r2SCAN+rVV10 gives a 4-atom Ag cluster on hydroxylated monoclinic HfO2(-111), with 2.3 terminal OH and 2.3 bridging OH per nm² (lowest form found, unreacted with the surface) (remark: this method missed its lab check) a cluster binding energy per atom vs. separated adatoms on the surface (positive = bound) of 1.07 eV, an energy cost of splitting off one atom as an isolated adatom of 1.63 eV, a formation energy per atom with respect to bulk metal of 1.23 eV, a per-atom atomization energy of the supported cluster, to free atoms and the bare surface of 1.94 eV and an E_2 + E_2 − E_N (adsorbed clusters, N the total number of atoms) of 0.61 eV.

DFT-PBEsol gives a 2-atom Ta cluster on Si(111), with one H on each top Si atom (lowest form found, including any reaction with the surface) (remark: the same calculation in r2SCAN+rVV10 missed its lab check; it reacts with the surface, and a lower structure may well be missing) a cluster binding energy per atom vs. separated adatoms on the surface (positive = bound) of 0.51 eV.